First-principles data

[r2SCAN meta-GGA] Cd3Sn2ZnO6 (C2, no. 5) (remark: doubtful): orientationally averaged effective hole mass (harmonic average) = 1.022 m0
[DFT (PBEsol)] Sc4SnO8 (C2/m, no. 12) (remark: doubtful): orientationally averaged effective hole mass (harmonic average) = 4.113 m0
[mBEEF] Ba3Sc4O9 (R-3, no. 148): orientationally averaged effective hole mass (harmonic average) = 1.445 m0
[DFT-LDA] ordered MgSe0.5Te0.5 (R-3m, no. 166): orientationally averaged effective hole mass (harmonic average) = 0.289 m0
[r2SCAN meta-GGA] Cs2MgSnCl6 (Fm-3m, no. 225): orientationally averaged effective hole mass (harmonic average) = 1.364 m0
[r²SCAN+D3(BJ)] AsGaO2S (P4mm, no. 99): orientationally averaged effective hole mass (harmonic average) = 0.560 m0
[r2SCAN meta-GGA] Ca4PBiBr2 (P2/m, no. 10): orientationally averaged effective hole mass (harmonic average) = 0.469 m0
[DFT (PBEsol)] K2BiOF5 (I4mm, no. 107) (remark: doubtful: two programs disagree under PBEsol): orientationally averaged effective hole mass (harmonic average) = 5.635 m0